formula	symmetry	theory	result
monoclinic KAgYBr6	C2	r2SCAN+rVV10 shifted to the HSE06 gap	long-wavelength index of refraction 2.04; electronic contribution to the dielectric constant 4.16; n(589 nm) 1.80; static electronic birefringence 0.370; Δn at 589 nm 0.359; direct absorption onset at α = 1 μm⁻¹ 1.28 eV
triclinic Tl4GeSiS6	P1	r2SCAN+rVV10 shifted to the HSE06 gap	long-wavelength index of refraction 2.59; electronic contribution to the dielectric constant 6.70; n(589 nm) 2.82; static electronic birefringence 0.178; Δn at 589 nm 0.244; direct absorption onset at α = 1 μm⁻¹ 2.71 eV
orthorhombic aluminum niobate (AlNbO4)	Pnc2	r2SCAN shifted to the HSE06 gap	long-wavelength index of refraction 2.13; electronic contribution to the dielectric constant 4.54; n(589 nm) 2.18; static electronic birefringence 0.164; Δn at 589 nm 0.183; Abbe number (νd) 30
HoMn2O5	Pbam	r2SCAN+U shifted to the HSE06 gap	long-wavelength index of refraction 2.26; electronic contribution to the dielectric constant 5.10; n(589 nm) 2.36; static electronic birefringence 0.171; Δn at 589 nm 0.186; Abbe number (νd) 17
orthorhombic ZnScInSe3	Cmcm	r2SCAN+rVV10 shifted to the HSE06 gap	long-wavelength index of refraction 2.96; electronic contribution to the dielectric constant 8.78; n(589 nm) 3.43; static electronic birefringence 0.016; Δn at 589 nm 0.107; direct absorption onset at α = 1 μm⁻¹ 2.14 eV
tetragonal thallium hexachloroosmate (Tl2OsCl6)	I4/mmm	r2SCAN+rVV10 shifted to the HSE06 gap	long-wavelength index of refraction 2.18; electronic contribution to the dielectric constant 4.77; n(589 nm) 2.35; static electronic birefringence 0.099; Δn at 589 nm 0.259; direct absorption onset at α = 1 μm⁻¹ 1.63 eV
rhombohedral Na8Si7O18	R-3m	r2SCAN shifted to the HSE06 gap	long-wavelength index of refraction 1.57; electronic contribution to the dielectric constant 2.46; n(589 nm) 1.58; static electronic birefringence 0.006; Δn at 589 nm 0.006; Abbe number (νd) 76
BaGa2B2O7	Cmcm	r2SCAN shifted to the HSE06 gap	long-wavelength index of refraction 1.71; electronic contribution to the dielectric constant 2.92; n(589 nm) 1.73; static electronic birefringence 0.064; Δn at 589 nm 0.067; Abbe number (νd) 61
monoclinic CsNp2Cl6	C2/m	r2SCAN+rVV10 shifted to the HSE06 gap	long-wavelength index of refraction 1.81; electronic contribution to the dielectric constant 3.28; n(589 nm) 1.67; static electronic birefringence 0.215; Δn at 589 nm 0.295; direct absorption onset at α = 1 μm⁻¹ 1.43 eV
monoclinic TlBaPS4	P21/m	r2SCAN+rVV10 shifted to the HSE06 gap	long-wavelength index of refraction 2.28; electronic contribution to the dielectric constant 5.21; n(589 nm) 2.39; static electronic birefringence 0.052; Δn at 589 nm 0.065; Abbe number (νd) 17
ZrSnSe2S2	Pmn21	r2SCAN+rVV10 shifted to the HSE06 gap	long-wavelength index of refraction 3.04; electronic contribution to the dielectric constant 9.24; n(589 nm) 3.46; static electronic birefringence 0.364; Δn at 589 nm 0.795; direct absorption onset at α = 1 μm⁻¹ 1.42 eV
tetragonal MnSnO4	I41md	r2SCAN+U shifted to the HSE06 gap	long-wavelength index of refraction 2.38; electronic contribution to the dielectric constant 5.66; n(589 nm) 2.54; static electronic birefringence 0.099; Δn at 589 nm 0.079; direct absorption onset at α = 1 μm⁻¹ 3.03 eV
monoclinic CsCaVO4	P21/m	r2SCAN shifted to the HSE06 gap	long-wavelength index of refraction 1.78; electronic contribution to the dielectric constant 3.17; n(589 nm) 1.81; static electronic birefringence 0.076; Δn at 589 nm 0.083; Abbe number (νd) 35
orthorhombic SrAlO(BO3)	Pccn	r2SCAN shifted to the HSE06 gap	long-wavelength index of refraction 1.58; electronic contribution to the dielectric constant 2.51; n(589 nm) 1.60; static electronic birefringence 0.040; Δn at 589 nm 0.041; Abbe number (νd) 69
KNaP3	Fmmm	r2SCAN shifted to the HSE06 gap	long-wavelength index of refraction 2.75; electronic contribution to the dielectric constant 7.57; n(589 nm) 3.53; static electronic birefringence 0.928; Δn at 589 nm 1.224; direct absorption onset at α = 1 μm⁻¹ 1.57 eV
trigonal SrHgNiF6	P-31c	r2SCAN+U shifted to the HSE06 gap	long-wavelength index of refraction 1.55; electronic contribution to the dielectric constant 2.40; n(589 nm) 1.56; static electronic birefringence 0.039; Δn at 589 nm 0.043; Abbe number (νd) 48